LC-ωPBE-D3(BJ)/SMD//B3LYP-D4 gives the aqueous cleavage of the Si-N bond of SiF3-NHSiH3 (a cluster model of silicon nitride) by water (helped by H2SO4) (3 further explicit waters, etchant at 1 mol/L, its parts already together, associative path) (remark: this method missed its lab check; no saddle was found, so a constrained structure stands in for it) a Gibbs free energy of TS6 (Si-N bond cleavage) relative to the separated reactants at 25 °C of 19.6 kJ mol⁻¹.